{"formula": "ordered Bi3SbSe0.5S5.5", "case": "2D slab", "xc": "PBEsol+D3(BJ)", "remark": "doubtful: it includes the strain energy of another functional's geometry", "energy of mixing from Bi3SbSe6 and Bi3SbS6 as such sheets [meV/atom]": 9.043}